DFT results

crystal, symmetry, case, functional, remark, result, experiment
Fe4CoAs4, I4/m, -, r²SCAN, -, calculated electronic band gap 0.00 eV, -
Ba4Sc3NpO12, Im-3m, -, r²SCAN, -, calculated density 6.27 g/cm3; decomposition energy (negative if stable) 48 meV per atom; cohesive energy Ec 6.28 eV/atom, -
trigonal Cd3I5, "P-3m1, no. 164", -, DD-RSH-CAM with spin-orbit coupling, -, calculated electronic band gap 3.26 eV, -
trigonal Co2RuAl3, "P-3m1, no. 164", -, r²SCAN, -, "spin polarization of the current (negative for minority spin) 0.00 %; lowest Drude plasma frequency in any crystal direction 4.78 eV; largest principal plasma frequency 5.22 eV; bulk resistivity times mean free path, ρ0λ 13.5 10⁻¹⁶ Ω m²; ρλ figure of merit along the optimum axis 12.9 10⁻¹⁶ Ω m²; product of bulk resistivity and mean free path along the least favourable axis 14.7 10⁻¹⁶ Ω m²", -
monoclinic Na3Bi2O6, "P2/c, no. 13", -, r²SCAN, -, calculated density 6.03 g/cm3; decomposition energy (negative if stable) 51 meV per atom; cohesive energy Ec 3.62 eV/atom, -
tetragonal Ba5Sc2Hf2O11F2, "I4/mmm, no. 139", -, r²SCAN, -, V/N 15.3 Å³ per atom, -
tetragonal Ba4Sb2Te, "I-42d, no. 122", (001) slab, r2SCAN+rVV10, may be polar, γ_surf 0.67 J/m2, -
cubic WC, "Pm-3m, no. 221", (100) slab, r²SCAN, -, workfunction 3.71 eV, WC (P-6m2): work function 4.3 eV
Ba3AgRu2O9, P63/mmc, -, r²SCAN, -, formation energy -1.91 eV/atom, -
rhombohedral CaSi(BO3)2, "R-3, no. 148", -, r²SCAN, -, V/N 9.4 Å³ per atom, -
triclinic AgPbCu15Zn7Sn8S32, "P1, no. 1", -, r2SCANh, -, calculated electronic band gap 1.02 eV, -
monoclinic SrCa(O2)(OH)2, "C2/m, no. 12", -, r²SCAN, -, calculated density 3.17 g/cm3; decomposition energy (negative if stable) 33 meV per atom; cohesive energy Ec 4.50 eV/atom, -
cubic Rb3BiS3, "P2_13, no. 198", -, r²SCAN, -, formation energy -1.13 eV/atom, -
cubic Sc3Ni6Al2, "Im-3m, no. 229", -, r²SCAN, -, calculated density 5.76 g/cm3; decomposition energy (negative if stable) -5 meV per atom; cohesive energy Ec 4.87 eV/atom; density of states at the Fermi energy 0.56 per eV per atom, -
tetragonal WReAl2Ge2, "P4mm, no. 99", "(001) slab, slab: large", RPBE, -, RPBE-calculated chlorine adsorption energy ΔE_Cl* -1.95 eV; OH adsorption energy (RPBE) -1.45 eV; RPBE adsorption energy of Cl relative to that of OH -0.50 eV, -
trigonal Zn5I2O12, "P312, no. 149", (0001) slab, r²SCAN, may be polar, γ_surf 1.17 J/m2, -